formula	space group	case	method	remark	result
In3GaAs4	P-43m	neutral In-on-As antisite, 32-atom supercell, referenced to the pure elements	GGA-PBE	-	E_f 2.12 eV
tetragonal WSi2	I4/mmm	neutral missing Si atom, (001) biaxial strain ε = -3.6%, 27-atom cell, W-rich limit	PET-OMat-S (machine-learned potential)	-	E_f 0.94 eV
1T-SnSSe	-	free-standing 2D crystal, 4-layer-thick film	PBEsol+D3(BJ)	doubtful: the gap is so narrow that the bands may be inverted	hole eff. mass (directional harmonic avg.) 0.411 m₀
PtHg2GaPb2	R-3m	(11-20) surface, 9.5 Å film	GGA-PBEsol	-	WF 4.19 eV
Ge2Si5C	I-4	neutral Ge-on-Si antisite (next to 1 C), 32-atom cell	r²SCAN	-	largest atomic shift in the host crystal 0.062 angstrom
CoFe	Cmmm	(010) surface, 4.0 Å film	GGA-PBE	-	avg. NN distance r_NN 2.397 angstrom; distance between the top and bottom atomic planes of the slab 2.070 angstrom; smallest interatomic separation 2.335 angstrom
GeBi2Te4	R-3m	sheet, 2 layers	HSE	-	electron affinity 4.18 eV
KNi2Se2	I4/mmm	neutral Ni-on-Se antisite, 25-atom supercell, referenced to the pure elements	r²SCAN	doubtful: it includes the strain energy of another functional's geometry	E_f 2.86 eV
AgPb(110) surface	Pm-3m	12.9 Å thick film	revPBE	-	calculated E_gap 0.00 eV
PbCdSSe	R3m	-	LAK	-	calculated width of the largest electronic gap close to E_F 1.310 eV; calculated electronic gap between occupied and empty levels 1.310 eV
Ga2PAs	Pmn21	(100) surface, 4.0 Å film	GGA-PBE	-	avg. NN distance r_NN 2.343 angstrom; distance between the top and bottom atomic planes of the slab 2.572 angstrom; smallest interatomic separation 2.308 angstrom
CsKF2(110) surface	P4/mmm	8.6 Å thick film	r²SCAN+D3(BJ)	doubtful: it includes the strain energy of another functional's geometry	E_surf 0.19 J/m^2
HfTiO4(010) surface	P2_12_12	7.6 Å thick film	GGA-PBEsol	-	avg. NN distance r_NN 1.908 angstrom; distance between the top and bottom atomic planes of the slab 6.662 angstrom; smallest interatomic separation 1.801 angstrom
NbP(11-20) surface	P-6m2	11.5 Å thick film	GGA-PBE	-	density of states within about 0.2 eV of the Fermi energy 0.506 states/eV per atom
Ni2GeNb(100) surface	Pmmn	4.0 Å thick film	GGA-PBEsol	-	density of states within about 0.2 eV of the Fermi energy 1.107 states/eV per atom
Nb2Se3(010) surface	P2_1/m	5.2 Å thick film	GGA-PBE	-	ionization energy 4.71 eV
CuAu-ordered InGaP2	P-4m2	neutral missing In atom, 32-atom supercell, referenced to the pure elements	SevenNet-0 (machine-learned potential)	-	E_f 2.66 eV
ZnSiO3	C2/m	-	DFT-LDA	-	calculated E_gap 3.21 eV
CsRbCu2O4(010) surface	Amm2	7.6 Å thick film	rSCAN	doubtful: it includes the strain energy of another functional's geometry	E_surf 0.24 J/m^2
cubic Laves phase ScNi2	-	neutral missing Ni atom, 24-atom supercell	r²SCAN	-	density of states within about 0.4 eV of the Fermi energy 0.770 states/eV per atom
CuTe	Fm-3m	-	GGA-PBEsol	-	density of states within about 0.2 eV of the Fermi energy 0.492 states/eV per atom; avg. Fermi velocity v_F 9.658 10⁵ m/s
TaNbC2	P-6m2	-	BLYP	-	density of states within about 0.4 eV of the Fermi energy 0.749 states/eV per atom
Pt3ZnS4O2	Amm2	-	SevenNet-0 (machine-learned potential)	-	maximum zone-centre phonon frequency ω_max of the modelled cell 495.0 cm-1; formation energy referenced to the Cmmm phases of Pt3ZnO6 and Pt3ZnS6 93.54 meV/atom
CsZrBr3	P6_3/mmc	-	GGA-PBEsol	-	density of states within about 0.2 eV of the Fermi energy 0.506 states/eV per atom
TiSnS4	P2/m	free-standing 2D crystal, 1 ML	PBE+D3(BJ)	-	cleavage energy E_cl 0.40 J/m^2
CdZn2S2Se(100) surface	Imm2	7.9 Å thick film	GGA-PBEsol	-	avg. NN distance r_NN 2.339 angstrom; distance between the top and bottom atomic planes of the slab 6.430 angstrom; smallest interatomic separation 2.270 angstrom
WMoO6	Pm	neutral W-on-Mo antisite, 32-atom cell	rev-vdW-DF2	-	avg. 1NN radial relaxation around the defect (+ outward, − inward) 0.007 angstrom; largest atomic shift in the host crystal 0.030 angstrom
Zr8SiCN6	C2/m	-	AM05	doubtful: the cell and its end members may not have kept one structure	formation energy referenced to the P2/m phases of Zr4CN3 and Zr4SiN3 45.41 meV/atom
SbTaSe4	Cm	-	PBE+D3(BJ)	-	density of states within about 0.2 eV of the Fermi energy 0.338 states/eV per atom
NbWS2Se2	Cm	free-standing 2D crystal, 1 ML	PET-OMAD-S (machine-learned potential)	doubtful: it includes the strain energy of another functional's geometry	formation energy per atom -0.87 eV per atom
tetrataenite (NiFe)	-	(110) surface plane, 8.7 Å thick film	GGA-PBEsol	-	E_surf 2.80 J/m^2
TaNb2CN2(010) surface	Immm	8.8 Å thick film	PET-MAD-S 1.6 (machine-learned potential)	-	E_surf 1.22 J/m^2